First-principles data

* Zn4ZrY (F-43m, cubic): r2SCAN Y atomic magnetic moment μ(Y) 0.32 μB, Zr atomic magnetic moment μ(Zr) 0.75 μB
* Fe3Co (P-1): r2SCAN Co atomic magnetic moment μ(Co) 1.95 μB
* K3NiO2 (P42/mnm): r2SCAN Ni atomic magnetic moment μ(Ni) 0.82 μB, O atomic magnetic moment μ(O) 0.09 μB
* Zn2Rh4NiGe (P4/mmm, tetragonal): r2SCAN Ni atomic magnetic moment μ(Ni) 1.19 μB, Rh atomic magnetic moment μ(Rh) 0.33 μB
* ReMgSr2O6 (C2/m, monoclinic): r2SCAN Re atomic magnetic moment μ(Re) 0.47 μB
* TiFePt14 (P4/mmm): r2SCAN Ti atomic magnetic moment μ(Ti) -0.04 μB, Fe atomic magnetic moment μ(Fe) 3.56 μB
* Sc8RhZn2 (C2/m): r2SCAN Rh atomic magnetic moment μ(Rh) 0.05 μB
* AlCuF6 (R-3, rhombohedral): r2SCAN Cu atomic magnetic moment μ(Cu) 1.26 μB, F atomic magnetic moment μ(F) 0.12 μB
* NiCoYGe2 (I-4m2, tetragonal): r2SCAN Co atomic magnetic moment μ(Co) 1.24 μB, Ni atomic magnetic moment μ(Ni) 0.28 μB
* HfFe2Pd9 (P4/mmm): r2SCAN Fe atomic magnetic moment μ(Fe) 3.63 μB
* Mo2FePbO8 (C2/m, monoclinic): r2SCAN+U Fe atomic magnetic moment μ(Fe) 3.48 μB
* PuZnKSe3 (Cmcm, orthorhombic): r2SCAN+rVV10 Pu atomic magnetic moment μ(Pu) 4.83 μB